DFT results

At the r2SCAN+U+rVV10 level, Ag2CoO2 (R-3m, #166) shows a total magnetic moment per atom of 0.0 μ_B/atom.